Calculated properties

When the reaction Si2Cl6* → 2 SiCl3* on Si-terminated tetragonal MoSi2(112) precovered with 1.8 C6H6 per nm² (supercell area of 1.65 nm²) is calculated with harmonic transition-state theory on optB88-vdW//rev-vdW-DF2 (remark: the same calculation in rev-vdW-DF2 missed its lab check on clean surfaces' barriers; only an estimate, as no saddle converged; may be too fast, as any rise to the separated fragments isn't counted; further bonds break past the saddle), the log10 k_fwd (s⁻¹) at 200 °C is 1.0, the log10 k_fwd (s⁻¹) at 300 °C is 2.9, the log10 k_fwd (s⁻¹) at 400 °C is 4.3 and the log10 of the probability of reaction per impinging gas molecule at 300 °C, provided the layer does not block it is -5.9.
We ran rev-vdW-DF2 on SiH₃CH₃ adsorbed on a silicon-terminated C54 TiSi₂(111) surface already carrying 4.4 CH₃CH(CH₃)O per square nanometer (supercell area of 1.36 nm²) (remark: the surface itself rearranges; the layer rearranges into a lower form than its reference; an adsorbed state may be short-lived; the search may have missed a lower arrangement of the layer) and found that its r(C–H) within the adsorbate is 1.10 Å, its r(C–Si) within the adsorbate is 1.88 Å and its longest intra-adsorbate Si-H bond length is 1.50 Å.
When Li on As's site in α-As2Te3 [C2/m] (on the 4i site with 3 Te neighbours at a mean 2.67 Å) is calculated with r2SCAN+rVV10 with HSE06 band edges (remark: a further charge may be stable; this method missed its lab check), the max. stable charge state q is 0.00 e and the q_min (lowest stable charge state) is -2 e.
We ran HSE06 ΔSCF on an added S atom (bonded to 1 H at 1.34 Å and 1 Si at 2.13 Å with an angle of 97°; 0.4 Å into the amorphous SiO2 from the Si/SiO2 interface at the channel's upper face) at a Si dangling bond (backed by two Si and one O) with added SH (charge 0; at the Si/SiO2 interface at the channel's upper face) in a stack of HfO₂/SiO₂/Si(001) (remark: atoms' shifts narrowly missed their lab check; one small model of the interface) and found that its S 2p3/2 peak position in binding energy (zero at the Si VBM, one-point experimental calibration) is 161.81 eV.
We ran G0W0@ωB97X-D3(BJ)//ωB97X-D3(BJ) on gaseous Ni(dmap) (name: (1-dimethylamino-2-propoxo)nickel) (remark: not checked against measurements) and found that its ionisation energy of occupied level 19, counted from the highest, degenerate levels grouped is 13.2 eV, its ionisation energy of occupied level 20, counted from the highest, degenerate levels grouped is 13.8 eV, its ionisation energy of occupied level 21, counted from the highest, degenerate levels grouped is 14.2 eV, its ionisation energy of occupied level 22, counted from the highest, degenerate levels grouped is 14.6 eV, its ionisation energy of occupied level 23, counted from the highest, degenerate levels grouped is 15.1 eV and its ionisation energy of occupied level 24, counted from the highest, degenerate levels grouped is 16.1 eV.
When one impact of a neutral 25 eV H atom on p(2×2)-reconstructed clean Si(100) with buckled dimers (perpendicular impact on a slab at 0 K, lateral offsets of 1.79 Å from an uppermost Si and 0.84 Å from Si lying 1.4 Å below the top, depth positive below the highest host atom) is calculated with r2SCAN molecular dynamics (remark: the pseudopotentials make the closest collision's repulsion too low; one trajectory, not a mean), the depth of the incident particle at 5.6 fs is 1.25 Å, the depth of the incident particle at 6.6 fs is 1.79 Å, the depth of the incident particle at 19.1 fs is 4.38 Å, the depth of the incident particle at 32.2 fs is 3.45 Å, the depth of the incident particle at 35.6 fs is 3.86 Å and the depth of the incident particle at 45.7 fs is 0.91 Å.
We ran rev-vdW-DF2 on an ordered monolayer of the phosphonic acid C12H24F3O3P (R-PO(OH)2 → RPO3H* + ½ H2, R = 12,12,12-trifluorododecyl) on adsorbate-free NiAl(110) (1-molecule cell, 2.89 molecules/nm²) (remark: not checked against measurements) and found that its ΔE_rxn per molecule (vs uncoated surface + gas, negative if favourable) is -3.27 eV, its monolayer formation energy per unit area from the uncoated surface and the gas (negative if favourable) is -9.4 eV/nm² and its surface work function prior to functionalisation is 4.92 eV.
We ran r2SCAN on an O atom (bonded to 1 In, 1 Ga and 1 Zn; 2.56 Å from the defect) at interstitial H (charge -1; as a hydroxyl; nearest metals Zn at 2.4 Å, Zn at 2.4 Å, In at 2.6 Å, In at 2.7 Å and Ga at 3.1 Å) in amorphous In-Ga-Zn-O (In:Ga:Zn = 5:1:6) (remark: not checked against measurements; a learned potential made the glass; it may ionize in a larger cell; metals trap two of the electrons, and in HSE06 such forms are almost never as stable as charge +1; without the cell's charged background, about 0.2 eV higher per unit of positive charge; with the core hole its sign may differ) and found that its O 1s binding energy shift in the initial-state approximation, relative to the O mean in the pristine film is -0.16 eV and its initial-state O 1s core-level binding energy shift relative to the same atom in the defect-free structure is 0.13 eV.
We ran r2SCAN+rVV10 on the reaction Si-O + NH3 → Si-NH2 + H-O of one molecule with one Si-O bond in amorphous phase of Zn₂SiO₄ (attack on the Si of one SiO4 unit, at a 1.65 Å bond selected for a low-lying product, leaving O shared by 1 Si and 2 Zn at 119° and 123° to that bond) (remark: barely checked against measurements; a learned potential made the glass; other bonds change too; probably about 0.2 eV too low, to judge by coupled cluster on molecules; the search is unsure in glasses with a metal) and found that its E_TS (vs. free gas + empty glass) is 1.62 eV.
We ran harmonic transition-state theory on rev-vdW-DF2 on the dissociation of adsorbed PtF₆ into adsorbed PtF₅ and F on Pt(111) (remark: this method missed its lab check on barriers) and found that its log10 k_fwd (s⁻¹) at 200 °C is 3.9, its log10 k_fwd (s⁻¹) at 300 °C is 5.5, its log10 k_fwd (s⁻¹) at 400 °C is 6.7, its lg(k_rev/s⁻¹) at 300 °C, site-normalised, unit coverages is 2.3 and its log10 of the probability of reaction per surface impingement from the gas at 300 °C is 0.0.
We ran HSE06 ΔSCF on r2SCAN+rVV10 geometries on a C atom (in C13H17HfO; bonded to 3 H and O) of reacted Hf(MeCp)2Me(OMe) (split into C13H17HfO (on O) and CH3 (on Cu)) on pristine Cu₂O (111) facet (coverage = 0.81/nm2) (remark: its lab check passed, but had no case like this; another termination may be more stable; the surface is metastable, as it has a lower form; includes a rearrangement of the slab; other products may be lower) and found that its BE(C 1s) relative to E_vac of the surface prior to adsorption (single-line experimental calibration) is 291.45 eV.
When the reaction O-Hf(C5H5)(NMe2)2* + H2O → O-Hf(C5H5)(NMe2)(OH)* + HNMe2 (co-reactant's ligand exchange; following O-H* + HfCp(NMe2)3 → O-Hf(C5H5)(NMe2)2* + HNMe2; the grafted Hf is bonded to one O and one OH of the surface) on amorphous HfO₂ with 6.7 OH groups per square nanometer (1.19 nm² supercell) is calculated with r2SCAN+rVV10 (remark: one patch of a glass that a learned potential made), the Bader atomic charge Q(N) of the reacting atom in the transition-state structure is -1.24 e, the Bader atomic charge Q(O) of the reacting atom in the transition-state structure is -1.24 e and the Bader atomic charge Q(H) of the reacting atom in the transition-state structure is 0.62 e.